Calculated properties

1. Ba3HfZr2P6 in C2/m: LDA (remark: doubtful: it includes the strain energy of another functional's geometry) ΔE_mix vs. R3̄m BaZrP₂ and R3̄m BaHfP₂ 0.389 meV per atom